Computed values

With HSE06, we obtain for the La_Zr–V_O center in zircon (ZrSiO4) (charge 0, spin 1/2, about Cs symmetry, nucleus: O with 1 Si at 1.61 Å and 2 Zr at 2.22 to 2.26 Å, 1.61 Å from the atom with the most spin) (remark: this charge is never the stable one) a ¹⁷O HFC principal value A_ii (lowest in magnitude) of -40.0 MHz, a ¹⁷O A-tensor eigenvalue of intermediate magnitude of -41.3 MHz, a ¹⁷O A-tensor eigenvalue of largest magnitude of -83.0 MHz and a core correction A_1c to the ¹⁷O Fermi-contact hyperfine coupling of 10.3 MHz.
Calculations on N on O's site next to Ti on Zr's site in monoclinic ZrO2 [P21/c] (charge +2, spin 1/2, on the O site with 3 Zr at a mean 2.09 Å, about C1 symmetry, nucleus: O with 1 N at 1.36 Å, 2 Zr at 2.26 to 2.28 Å and 1 Ti at 2.28 Å, 1.36 Å from the atom with the most spin) with r2SCAN on HSE06 geometries (remark: in a test radical the isotropic part was over 25% off the all-electron value) yield a ¹⁷O hyperfine coupling (A_xx + A_yy + A_zz)/3 of -22.1 MHz and an anisotropic ¹⁷O hyperfine coupling constant b (A∥ = a + 2b) of -20.4 MHz.
With HSE06-D3(BJ)//r2SCAN+rVV10, we obtain for the reaction N-WF3(NH2)2* + NH3 → N-WF2(NH2)3* + HF (co-reactant's ligand exchange; following N-H* + WF6 → N-WF5* + HF and then N-WF5* + NH3 → N-WF4(NH2)* + HF and then N-WF4(NH2)* + NH3 → N-WF3(NH2)2* + HF; the grafted W is bonded to one N of the surface; one surface proton has also moved) on β-Si3N4(0001) with NH2 at 6.0 × 10¹⁴ cm⁻² and NH at 6.0 × 10¹⁴ cm⁻² (computational cell spanning 1.50 nm^2) (remark: r2SCAN+rVV10 missed its lab check on barriers; a higher saddle may lie on the way; other bonds change too) an E_act from the largest minimum-to-saddle rise of 0.87 eV and an overall barrier height including desorption, max(E_j − E_i) over all states i and later states j of 1.58 eV.
With rev-vdW-DF2, we obtain for the band of the bend of CH bonded to two C, Pt and Ru (the highest in wavenumber of 8 such; one mode per cell) at the reacting site after the step Pt(MeCp)Me3 → C9H15Pt* + H* (Pt(MeCp)Me3 dissociates at a C-H bond of the ring's methyl) on bare Ru(0001) (1.0 nm² cell) (remark: such values missed their lab check in r2SCAN+rVV10; the product may have lower forms) a harmonic frequency ω of 1360 cm⁻¹.
Calculations on the band of the C-H stretch of CH2 bonded to two C (the lower in wavenumber of 2 such; one mode per cell) at the reacting site after the step Ru(chd)(CO)3 → Ru(chd)(CO)2* + CO (chd = 1,3-cyclohexadiene) on α-cristobalite SiO2(101) slab bearing 4.9 single silanols (≡Si-OH) per square nanometer of surface (slab model with a cell area of 1.6 nm²) with PBEsol (remark: not checked against measurements; the product may have lower forms) yield an infrared band strength per cell for out-of-plane polarisation of 2.2 km/mol.
With PBE0-D3(BJ) on r2SCAN+rVV10 geometries, we obtain for the reaction Si-OH + HBr → Si-Br + H2O of one molecule with one Si-OH bond in a-SiO2 with OH:Si = 1:6 (Si36O75H6 cell) (at one typical 1.61 Å bond of the attacked SiO4 unit, leaving O attached to 1 H and 1 Si, its other bond at 121° to this one) (remark: the glass is a bond-switching model; the highest of 2 saddles; a higher saddle may lie on the way) a calculated E_LUMO − E_HOMO at Γ for the TS cell of 6.83 eV.
Calculations on an In atom (bonded to 3 O and 1 H; to 5 O without the defect; 1.85 Å from the defect) at an O vacancy holding one H (charge -1; as H on metal; the missing O was bonded to 1 In and 2 Ga; nearest metals Ga at 1.7 Å, In at 2.0 Å, Ga at 3.0 Å, Ga at 3.5 Å and Ga at 3.5 Å) in amorphous InGaO_x (In/Ga = 1/1) with HSE06 on r2SCAN geometries (remark: such values missed their lab check, which had only other elements; a learned potential made the glass; it may ionize in a larger cell; metals trap two of the electrons, and in HSE06 such forms are almost never as stable as charge +1; includes a lasting rearrangement of the glass) yield a ¹¹⁵In C_Q of -218 MHz.
With PBEsol on HSE06 geometries, we obtain for the Mg_B–Si_B center in h-boron nitride [P6_3/mmc] (at the measured lattice, charge +1, spin 1/2, about C1 symmetry, nucleus: N with 3 B at 1.44 to 1.45 Å, 2.39 Å from the atom with the most spin) an isotropic ¹⁴N hfcc of 7.24 MHz, a nitrogen-14 anisotropic hyperfine parameter (A∥ − a)/2 of 2.55 MHz, a ¹⁴N NQCC of 0.26 MHz and a spin density integrated over the atom's Voronoi cell of 0.042 electrons.